Simulation summary

crystal, symmetry, method, result
ScMn3Si2, P6/mmm, r2SCAN meta-GGA, resistivity times mean free path along worst axis 54.4 ×10⁻¹⁶ Ω m²
Zn3Ga2Sn, C2/m, r2SCAN meta-GGA, resistivity times mean free path along worst axis 13.5 ×10⁻¹⁶ Ω m²
NbNi9Si2, P4/mmm, r2SCAN meta-GGA, resistivity times mean free path along worst axis 83.5 ×10⁻¹⁶ Ω m²
orthorhombic AgCo₂La₂, "Cmmm, no. 65", r2SCAN meta-GGA, resistivity times mean free path along worst axis 37.9 ×10⁻¹⁶ Ω m²
tetragonal Cr₄ZrSc, "I4̄m2, no. 119", r2SCAN meta-GGA, resistivity times mean free path along worst axis 24.1 ×10⁻¹⁶ Ω m²
rhombohedral Bi₂Au₉Ca, "R3̄m, no. 166", r2SCAN meta-GGA, resistivity times mean free path along worst axis 19.7 ×10⁻¹⁶ Ω m²
tetragonal AuCu₃Mg₄, "P4/mmm, no. 123", r2SCAN meta-GGA, resistivity times mean free path along worst axis 9.58 ×10⁻¹⁶ Ω m²
orthorhombic Pt₅NaGe₂, "Immm, no. 71", r2SCAN meta-GGA, resistivity times mean free path along worst axis 24.1 ×10⁻¹⁶ Ω m²
Ni3ZnB, P63/mmc, r2SCAN meta-GGA, resistivity times mean free path along worst axis 12.8 ×10⁻¹⁶ Ω m²
EuYTl2, P4/mmm, r2SCAN meta-GGA, resistivity times mean free path along worst axis 21.3 ×10⁻¹⁶ Ω m²; spin polarisation of current -21 %
monoclinic ZnTaTi₃, "C2/m, no. 12", r2SCAN meta-GGA, resistivity times mean free path along worst axis 32.3 ×10⁻¹⁶ Ω m²
orthorhombic CuPd₂Ta, "Pmmn, no. 59", r2SCAN meta-GGA, resistivity times mean free path along worst axis 20.5 ×10⁻¹⁶ Ω m²
orthorhombic Al₄Pt₄Y₃, "Immm, no. 71", r2SCAN meta-GGA, resistivity times mean free path along worst axis 22.8 ×10⁻¹⁶ Ω m²
monoclinic AgNiBa₅, "C2/c, no. 15", r2SCAN meta-GGA, resistivity times mean free path along worst axis 61.3 ×10⁻¹⁶ Ω m²; spin polarisation of current 12 %
orthorhombic Zn₃Cu₃Ir₂, "Pmmm, no. 47", r2SCAN meta-GGA, resistivity times mean free path along worst axis 23.1 ×10⁻¹⁶ Ω m²
orthorhombic PdIrHf₂, "Cmcm, no. 63", r2SCAN meta-GGA, resistivity times mean free path along worst axis 40.6 ×10⁻¹⁶ Ω m²
orthorhombic CuRu₅Zr₆, "Immm, no. 71", r2SCAN meta-GGA, resistivity times mean free path along worst axis 27.5 ×10⁻¹⁶ Ω m²
tetragonal InAgLa₄, "P4/mmm, no. 123", r2SCAN meta-GGA, resistivity times mean free path along worst axis 107 ×10⁻¹⁶ Ω m²
tetragonal Al₅RuNi₄, "P4/mmm, no. 123", r2SCAN meta-GGA, resistivity times mean free path along worst axis 15.8 ×10⁻¹⁶ Ω m²
orthorhombic ZrLuGe₄, "Amm2, no. 38", r2SCAN meta-GGA, resistivity times mean free path along worst axis 47.3 ×10⁻¹⁶ Ω m²
monoclinic AuPd₅Sc₄, "C2/m, no. 12", r2SCAN meta-GGA, resistivity times mean free path along worst axis 18.9 ×10⁻¹⁶ Ω m²
Ni6CuGa5, Cmmm, r2SCAN meta-GGA, resistivity times mean free path along worst axis 8.49 ×10⁻¹⁶ Ω m²
orthorhombic AuCuLa₂, "Amm2, no. 38", r2SCAN meta-GGA, resistivity times mean free path along worst axis 19.6 ×10⁻¹⁶ Ω m²
La2Pd2Zn3, C2/m, r2SCAN meta-GGA, resistivity times mean free path along worst axis 31.5 ×10⁻¹⁶ Ω m²